Fe on In's site near the interface of amorphous Al2O3 on bixbyite In2O3(001), 3.7 Å into the bixbyite In2O3 from interface 1; HISS (remark: one site in one model; the same calculation in HSE06 missed its lab check); thermodynamic charge transition level ε(+1/0) above the valence-band maximum of bixbyite In2O3: 0.59 eV